At the mBEEF level, Hf4CrN4 (I4/m) shows a N(E) within ~0.4 eV of EF of 0.336 states/eV per atom, a spin polarization around the Fermi energy of -8.73 % and a largest on-site spin moment of 2.438 μ_B.
At the DFT (r2SCAN) level, Cu on the Ni site (Cu_Ni) in PdNi4In (F-43m) (25% Cu doping) shows a N(E) within ~0.4 eV of EF of 1.038 states/eV per atom.
At the DFT (r2SCAN) level, a neutral In vacancy (V_In) (4-fold site) in RhIn2S4 (Imma) (28-atom supercell) shows a N(E) within ~0.4 eV of EF of 0.140 states/eV per atom.
According to TASK, N substituting for C (site 2 of 3) in TiTa2V3C3 (P3m1) (16.7% N) has a N(E) within ~0.4 eV of EF of 0.435 states/eV per atom.
At the AM05 level, MnP-type PdSi shows a N(E) within ~0.4 eV of EF of 0.283 states/eV per atom.
At the DFT (r2SCAN) level, Mo on the Co site (Mo_Co) in Co2AlSi2 (P-3m1) (8.33% Mo doping) shows a N(E) within ~0.4 eV of EF of 0.381 states/eV per atom.
According to HSE03, Zn on the Ga site (Zn_Ga) in CaPd2Ga3 (P6/mmm) (1/18 substitution) has a N(E) within ~0.4 eV of EF of 0.367 states/eV per atom.
At the DFT (r2SCAN) level, LaMnAl3 (Pm-3m) shows a N(E) within ~0.4 eV of EF of 0.337 states/eV per atom, a Voigt–Reuss–Hill shear modulus of 61.13 GPa, a modulus of elasticity (Hill average) of 149.8 GPa, an elastic constant C11 of 243.9 GPa, an elastic constant C12 of 14.32 GPa and an elastic constant C44 of 38.97 GPa.
According to DFT (LDA), Sr3Hg2SnGe (C2/c) has a N(E) within ~0.4 eV of EF of 0.564 states/eV per atom.
According to DFT (PBEsol), neutral C at an interstitial site (C_i) in MnCo7 (Fm-3m) (32-atom supercell) has a N(E) within ~0.4 eV of EF of 1.391 states/eV per atom, a spin polarization around the Fermi energy of -11.62 % and a largest on-site spin moment of 1.832 μ_B.
According to HSE03, S on the Te site (S_Te) in AgAuTe (C2/m) (25% S doping) (remark: doubtful: it relaxed to a cell whose proportions differ from the given one's by over 8%) has a N(E) within ~0.4 eV of EF of 0.056 states/eV per atom.
According to DFT (LDA), a neutral Li interstitial in Nb2W2STe7 (P3m1) (36-atom cell) has a N(E) within ~0.4 eV of EF of 0.460 states/eV per atom.
At the DFT (r2SCAN) level, SrPdAu4 (P-6m2) (remark: doubtful) shows a N(E) within ~0.4 eV of EF of 0.254 states/eV per atom.
According to r2SCAN+rVV10, Fe2Al3Si (Fd-3m) has a N(E) within ~0.4 eV of EF of 0.536 states/eV per atom.
According to DFT (PBEsol), neutral H at an interstitial site (H_i) in SrAgO2 (P4/mmm) (32-atom supercell) has a N(E) within ~0.4 eV of EF of 0.124 states/eV per atom.
According to DFT (PBEsol), a neutral Au-on-In antisite defect (Au_In) (site 1 of 2) in Au15AgIn4 (P4/mmm) (40-atom supercell) has a N(E) within ~0.4 eV of EF of 0.317 states/eV per atom.
At the SCAN+rVV10 level, a neutral N vacancy (V_N) (site 7 of 8) in HfTa2Nb5N8 (P1) (32-atom supercell) shows a N(E) within ~0.4 eV of EF of 0.359 states/eV per atom.
According to BEEF-vdW, In on the Ga site (In_Ga) in YCoGa (P31m) (1/9 substitution) (remark: doubtful: the cells may differ in a second way, such as a distortion that only some of them made, so their differences needn't come from the stated change) has a N(E) within ~0.4 eV of EF of 0.829 states/eV per atom.
At the vdW-DF3-opt1 level, W substituting for Nb (site 3 of 3) in Ti2Nb4N3 (Cm) (1 in 12) shows a N(E) within ~0.4 eV of EF of 0.414 states/eV per atom.
According to DFT (PBEsol), a neutral Ni-on-Rh antisite defect (Ni_Rh) (site 2 of 3) in Rh3NiAl6 (P3m1) (30-atom supercell) has a N(E) within ~0.4 eV of EF of 0.455 states/eV per atom.
At the DFT (PBEsol) level, a neutral Sc-on-La antisite defect (Sc_La) in LaScGa2 (Fm-3m) (32-atom supercell) shows a N(E) within ~0.4 eV of EF of 0.626 states/eV per atom.
At the DFT (r2SCAN) level, Mn2FeGa (P4/mmm) (remark: doubtful: it relaxed to a cell whose proportions differ from the given one's by over 8%) shows a N(E) within ~0.4 eV of EF of 0.602 states/eV per atom, a spin polarization around the Fermi energy of -55.86 % and a largest on-site spin moment of 3.473 μ_B.
At the hybrid DFT (HSE06) level, a neutral Au-on-Y antisite in YAuIn (P31m) (27-atom cell) shows a N(E) within ~0.4 eV of EF of 0.369 states/eV per atom.
According to DFT (r2SCAN), quadruple perovskite BiMn7O12 (Cm) has a N(E) within ~0.4 eV of EF of 0.157 states/eV per atom, a spin polarization around the Fermi energy of 99.92 % and a largest on-site spin moment of 3.584 μ_B.
According to rev-vdW-DF2, a neutral Pd vacancy (site 3 of 4) in MgTi2Pd9 (P4/mmm) (48-atom cell) has a N(E) within ~0.4 eV of EF of 0.600 states/eV per atom.
At the hybrid DFT (HSE06) level, a neutral Al vacancy in MgIrRhAl (F-43m) (32-atom cell) shows a N(E) within ~0.4 eV of EF of 0.293 states/eV per atom.
According to DFT (r2SCAN), Sr2CaLaIr (P4/mmm) has a N(E) within ~0.4 eV of EF of 0.737 states/eV per atom.
At the DFT (r2SCAN) level, Hf3TiIn (Cmcm) shows a N(E) within ~0.4 eV of EF of 0.923 states/eV per atom.
According to DFT (PBEsol), a neutral Mg-on-In antisite defect (Mg_In) in Mg2Ni3In (P6_3/mmc) (36-atom supercell) has a N(E) within ~0.4 eV of EF of 0.685 states/eV per atom.
According to HSEsol, a neutral Ti vacancy (V_Ti) (4-fold site) in Ti4GaC2 (Cmcm) (42-atom supercell) has a N(E) within ~0.4 eV of EF of 0.366 states/eV per atom.
At the DFT (r2SCAN) level, a neutral Ta vacancy (V_Ta) in TaMoIr2 (P4/mmm) (32-atom supercell) shows a N(E) within ~0.4 eV of EF of 0.824 states/eV per atom.
According to vdW-DF-cx, Ca2Cr3O8 (C2/m) has a N(E) within ~0.4 eV of EF of 0.446 states/eV per atom, a spin polarization around the Fermi energy of 99.98 % and a largest on-site spin moment of 2.024 μ_B.